PtRhMo2 (No. 123), neutral Pt-on-Rh antisite defect, 32-atom cell, from the pure elements | r²SCAN+rVV10+SOC | ΔEf -0.1 eV
RuCo2NiAl4 (P4/mmm), neutral Al vacancy, 32-atom cell, from the pure elements | DFT (PBEsol) | ΔEf 3.7 eV